SiIN(C(CH3)(NCH3))(CH3)* + I* formation from SiI2N(C(CH3)(NCH3))(CH3)* on (100)-oriented, Co/Si-terminated CoSi | r2SCAN+rVV10//rev-vdW-DF2 (remark: the same calculation in rev-vdW-DF2 missed its lab check; the saddle has no imaginary mode on a rigid slab; the slab's lower magnetic state isn't used) | energy barrier for the surface reaction from the adsorbed initial state: 0.21 eV
dissociation of adsorbed MoF into adsorbed Mo and F on Mo(110) with 8.9 preadsorbed C atoms per nm², cell cross-section 1.12 nm^2 | rev-vdW-DF2 (remark: this method missed its lab check on clean surfaces' barriers; the surface itself rearranges; the layer rearranges into a higher form than its reference, and a lower one may exist; the layer has a lower arrangement that the search missed; the barrier may be too high, as the path starts above the reactants' lowest state; may include a further rebuilding of the surface; the barrier may be too low, as DFT didn't follow the whole path) | energy barrier for the surface reaction from the adsorbed initial state: 0.92 eV
the reaction Al(EtCp)(CH3)* → Al(CH3)* + (EtCp)* on Al/Ni-terminated NiAl(110) | RPBE//rev-vdW-DF2 | energy barrier for the surface reaction from the adsorbed initial state: 0.53 eV
the reaction CH3CNHCH2* → CH3CNCH2* + H* on Ni/Si-terminated NiSi(111) | RPBE//rev-vdW-DF2 | energy barrier for the surface reaction from the adsorbed initial state: 1.34 eV
decomposition of surface-bound HCOO to surface-bound CO2 and hydrogen adatom on Ni(111) | rev-vdW-DF2 (remark: this method missed its lab check) | energy barrier for the surface reaction from the adsorbed initial state: 0.99 eV
surface reaction CH3C(ads) → CH2C(ads) + H(ads) on the Mo/N-terminated (001) plane of β-Mo2N | rev-vdW-DF2 (remark: this method missed its lab check) | energy barrier for the surface reaction from the adsorbed initial state: 0.36 eV
dissociation of adsorbed PH2 into adsorbed PH and an adsorbed H atom on Ni-terminated δ-Ni2Si(100) (axes b < a < c) | rev-vdW-DF2 (remark: this method missed its lab check) | energy barrier for the surface reaction from the adsorbed initial state: 0.39 eV
the reaction AlH(N(CH3)2)2* → Al(N(CH3)2)2* + H* on Al-terminated Al3Ti(110) | RPBE//rev-vdW-DF2 | energy barrier for the surface reaction from the adsorbed initial state: 0.43 eV | transition-state energy referenced to the vapor-phase reactant: -1.08 eV
reaction IrO(MeCp)* → IrO* + (MeCp)* on Ir(111) | r2SCAN+rVV10//rev-vdW-DF2 (remark: the same calculation in rev-vdW-DF2 missed its lab check; the path may rise further; only an estimate, as no saddle converged) | energy barrier for the surface reaction from the adsorbed initial state: 1.09 eV
decomposition of surface-bound Zn(C2H5)F to surface-bound Zn(C2H5) and fluorine adatom on Ru(0001) | r2SCAN+rVV10//rev-vdW-DF2 (remark: the same calculation in rev-vdW-DF2 missed its lab check) | energy barrier for the surface reaction from the adsorbed initial state: 0.15 eV | transition-state energy referenced to the vapor-phase reactant: -1.71 eV
decomposition of surface-bound CH3O to surface-bound CH3 and oxygen adatom on Co(0001) | optB88-vdW//rev-vdW-DF2 (remark: the same calculation in rev-vdW-DF2 missed its lab check) | energy barrier for the surface reaction from the adsorbed initial state: 1.37 eV
reaction CH3CH* → CH3C* + H* on Si-terminated ZrSi2(021) (axes c < a < b) | optB88-vdW//rev-vdW-DF2 (remark: the same calculation in rev-vdW-DF2 missed its lab check) | energy barrier for the surface reaction from the adsorbed initial state: 0.79 eV
loss of one H atom from adsorbed CH2CH to the N/Ti-terminated TiN(100) surface, leaving CH2C* and H* | r2SCAN+rVV10//rev-vdW-DF2 (remark: the same calculation in rev-vdW-DF2 missed its lab check) | energy barrier for the surface reaction from the adsorbed initial state: 1.21 eV
CH2NC* dissociation into CH2* + CN* on the nitrogen-terminated (10-11) surface of ε-TaN | optB88-vdW//rev-vdW-DF2 (remark: the same calculation in rev-vdW-DF2 missed its lab check) | energy barrier for the surface reaction from the adsorbed initial state: 0.91 eV
SiH2F_ads → SiHF_ads + H_ads on silicon-terminated TiSi2(111) with the C54 structure | r2SCAN+rVV10//rev-vdW-DF2 (remark: the same calculation in rev-vdW-DF2 missed its lab check) | energy barrier for the surface reaction from the adsorbed initial state: 0.20 eV
Al(C2H5)I* → Al(C2H5)* + I* on the Al-terminated θ-CuAl2(001) surface | r2SCAN+rVV10//rev-vdW-DF2 (remark: the same calculation in rev-vdW-DF2 missed its lab check; the saddle has no imaginary mode on a rigid slab) | energy barrier for the surface reaction from the adsorbed initial state: 0.43 eV
the reaction Ir(CH2CHCH2)(CO)* → Ir(CH2CHCH2)* + CO* on Al/Ir-terminated IrAl(110) | optB88-vdW//rev-vdW-DF2 (remark: the same calculation in rev-vdW-DF2 missed its lab check) | energy barrier for the surface reaction from the adsorbed initial state: 0.57 eV
formation of cyclo[CH(SiI)CHCHCHCH]* and I* from cyclo[CH(SiI2)CHCHCHCH]* on the Si termination of MnP-type RhSi(011) (lattice constants b < a < c) | optB88-vdW//rev-vdW-DF2 (remark: the same calculation in rev-vdW-DF2 missed its lab check) | energy barrier for the surface reaction from the adsorbed initial state: 0.18 eV
dissociation of adsorbed CH3CH2CHC into adsorbed CH3CHCHC and adsorbed H on the Ru/Si-terminated (110) surface of CsCl-type RuSi | r2SCAN+rVV10//rev-vdW-DF2 (remark: the same calculation in rev-vdW-DF2 missed its lab check) | energy barrier for the surface reaction from the adsorbed initial state: 1.29 eV
the reaction CHCCHCC* → CCCHCC* + H* on Al/Co-terminated CoAl(110) | RPBE//rev-vdW-DF2 | energy barrier for the surface reaction from the adsorbed initial state: 1.09 eV
SiI2CH2CHCH2* → CH2CHCH2* + SiI2* on Si-terminated IrSi(011) (lattice parameters b < a < c) | r2SCAN+rVV10//rev-vdW-DF2 (remark: the same calculation in rev-vdW-DF2 missed its lab check) | energy barrier for the surface reaction from the adsorbed initial state: 1.50 eV
scission of Al(C2H5)2F* into Al(C2H5)2* and F* on γ-TiAl(110) terminated by Al | RPBE//rev-vdW-DF2 (remark: a reactant or product has no intact minimum) | energy barrier for the surface reaction from the adsorbed initial state: 0.43 eV | transition-state energy referenced to the vapor-phase reactant: -0.17 eV
reaction AlH3(N(CH3)3)* → AlH3* + N(CH3)3* on Al-terminated RuAl(100) precovered with 14.9 Al per nm², cell cross-section 1.07 nm^2 | r2SCAN+rVV10//rev-vdW-DF2 (remark: the same calculation in rev-vdW-DF2 missed its lab check on clean surfaces' barriers; a bond is so stretched that an adsorbate may be little more than its pieces; an adsorbed state may be short-lived; the barrier may be far too high, as the path may not begin at the reactant's lowest pose; the layer is metastable; only an estimate, as no saddle converged) | energy barrier for the surface reaction from the adsorbed initial state: 0.69 eV
decomposition of surface-bound CH2CO to surface-bound CHCO and hydrogen adatom on Rh(111) | optB88-vdW//rev-vdW-DF2 (remark: the same calculation in rev-vdW-DF2 missed its lab check) | energy barrier for the surface reaction from the adsorbed initial state: 0.55 eV | transition-state energy referenced to the vapor-phase reactant: -1.16 eV